Computed values

r2SCAN gives the 189Os Mössbauer resonance in K2Cu2OsO6 in R-3m an isomer shift δ at the Os site referred to the iridium-189 source of -1.83 mm/s.
r²SCAN+rVV10 gives Li4TlBr5 in P3m1 an energy offset between the first and second valence bands of 0.29 eV.
r2SCAN predicts that LiMgAlF6 in P321 has an EFG V_zz (Li) of -0.04 ×10²¹ V/m², an EFG asymmetry (Li) of 0.27, an abs(C_Q) for Li of 0.039 MHz, a Li NQR frequency ν_NQR (highest line) of 0.020 MHz, an EFG V_zz (Mg) of -0.21 ×10²¹ V/m² and an EFG asymmetry (Mg) of 0.95.
r²SCAN+rVV10 gives Rb2HgTe in Fm-3m a shear modulus μ of 9.8 GPa, an elastic modulus of 24.7 GPa, a ν of 0.26, a calculated density of 5.39 g cm⁻³, a bulk modulus (K) of 17.1 GPa and a universal anisotropy index (5G_V/G_R + K_V/K_R − 6) of 0.78.
r2SCAN predicts that Au2InBi in R-3m has a L* value of 91, a CIELAB a* of 3, a CIELAB yellow-blue coordinate b* of 1 and a C*_ab of 3.
HSE06 gives EuMoH5 in P21/m a calculated band gap of 0.53 eV.
r2SCAN gives Cr3NiB3 in Cmcm a Drude plasma frequency of 1.84 eV, a root mean square (RMS) electron velocity on the Fermi surface of 1.58 ×10⁵ m/s, a ρλ of 26.0 ×10⁻¹⁶ Ω m², a lowest free-carrier plasma energy of 1.40 eV, a max. plasma freq. of 2.08 eV and a product of bulk resistivity and mean free path (ρ_0λ) along the optimal axis of 21.9 ×10⁻¹⁶ Ω m².
r²SCAN+rVV10 gives AlPSe in C2/m a bulk modulus of 23 GPa.
r2SCAN predicts that Ca3FeN3 in P63/m has a Ca 3d PDOS at E_F (states/eV/Ca atom) of 0.095, a Fe 3d PDOS at E_F (states/eV/Fe atom) of 0.32 and a N 2p PDOS at E_F (states/eV/N atom) of 0.14.
r2SCAN predicts that Ca4SiP4 in P-43n has a shortest Si–P bond length of 2.25 angstrom and a shortest Ca–P bond length of 2.91 angstrom.
r2SCAN predicts that ScCoZn3 in P-1 has a Sc 3d PDOS at E_F (states/eV/Sc atom) of 0.62, a Co 3d PDOS at E_F (states/eV/Co atom) of 0.94 and a Zn 3d PDOS at E_F (states/eV/Zn atom) of 0.009.
r2SCAN gives Hf3Pd4P3 in Pnma an imaginary part of the interband dielectric function at 3 eV of 16 and an imaginary part of the interband dielectric function at 5 eV of 8.8.
r²SCAN+rVV10 predicts that NiVTe4 in C2/m has a Te 5p orbital occupancy per atom of 4.3 and an E_F-referenced center of mass of the occupied Te 5p partial DOS of -2.97 eV.
HSE06 predicts that Li2TlTmCl6 in R-3 (remark: 4f levels left out) has a calculated direct gap E_g^dir of 5.87 eV.
r2SCAN predicts that YScCr2B8 in P2/m has a formation enthalpy of -0.71 eV per atom.
r2SCAN gives ScHfNb in P4/nmm a net spin moment of 0.07 Bohr magnetons per atom.
r²SCAN+rVV10 gives PtCrTe4 in P2/m a Pt 5d orbital occupancy per atom of 8.9, an E_F-referenced center of mass of the occupied Pt 5d partial DOS of -3.89 eV, a Cr 3d orbital occupancy per atom of 4.9, an E_F-referenced center of mass of the occupied Cr 3d partial DOS of -1.97 eV, a Te 5s orbital occupancy per atom of 1.9 and an E_F-referenced center of mass of the occupied Te 5s partial DOS of -11.34 eV.
r2SCAN predicts that HfPt6Sb in P4/mmm has a reflectance at 450 nm of 56 %, a reflectance at 550 nm of 56 %, a reflectance at 633 nm of 55 % and a reflectance at 650 nm of 55 %.
r2SCAN gives Ce5Mn2B6 in R-3m a Drude plasma frequency of 1.07 eV, a root mean square (RMS) electron velocity on the Fermi surface of 0.89 ×10⁵ m/s, a ρλ of 50.1 ×10⁻¹⁶ Ω m², a lowest free-carrier plasma energy of 0.95 eV, a max. plasma freq. of 1.29 eV and a product of bulk resistivity and mean free path (ρ_0λ) along the optimal axis of 47.7 ×10⁻¹⁶ Ω m².
r2SCAN predicts that SrMg4Pd in Pmma has an imaginary part of the interband dielectric function at 0.5 eV of 99, an imaginary part of the interband dielectric function at 0.75 eV of 60, an imaginary part of the interband dielectric function at 1 eV of 29, an imaginary part of the interband dielectric function at 1.25 eV of 17, an imaginary part of the interband dielectric function at 1.5 eV of 11 and an imaginary part of the interband dielectric function at 2 eV of 12.
r2SCAN predicts that KGaH2 in Pnma has a H 1s orbital occupancy per atom of 1.2 and a VBM-referenced center of mass of the occupied H 1s partial DOS of -4.22 eV.
r2SCAN gives Tl3MnSc3S8 in R-3m a net spin moment of 0.00 Bohr magnetons per atom.
r²SCAN+U predicts that GdV2O4 in C2 has a shear modulus μ of 71.3 GPa, an elastic modulus of 188 GPa, a ν of 0.32, a calculated density of 6.66 g cm⁻³, a bulk modulus (K) of 169 GPa and a universal anisotropy index (5G_V/G_R + K_V/K_R − 6) of 0.24.
r²SCAN+rVV10 gives RbH2ICl8 in P-1 an average Bader volume of Rb of 28.8 Å3, an average Bader volume of H of 3.9 Å3, an average Bader volume of I of 16.8 Å3 and an average Bader volume of Cl of 32.1 Å3.
r2SCAN gives MnIr2Ga4 in R-3m an average QTAIM charge of Mn of 0.78 e, an average QTAIM charge of Ir of -1.50 e and an average QTAIM charge of Ga of 0.56 e.
r2SCAN gives GaCr3Se5 in C2/m a calculated direct gap E_g^dir of 0.58 eV.
r2SCAN gives LaTiTaIr2 in I-4m2 a V/N of 20.6 Å³ per atom.
HSE06 gives NaLiRhO3 in C2/m a calculated band gap of 1.12 eV.
r²SCAN + SOC predicts that Ce2AsON in P3m1 has a SOC-induced valence-band spin splitting of 0.00 meV and a conduction-band spin splitting Δ_c of 0.00 meV.
r2SCAN gives PaU2O8 in Pmma an average QTAIM charge of Pa of 3.05 e, an average QTAIM charge of U of 2.98 e and an average QTAIM charge of O of -1.13 e.
r2SCAN predicts that CeEuB8 in Cmmm has a formation enthalpy of -0.60 eV per atom.
r2SCAN gives Ta4Ga2C in Pbam an average QTAIM charge of Ta of 0.87 e, an average QTAIM charge of Ga of -0.70 e and an average QTAIM charge of C of -2.06 e.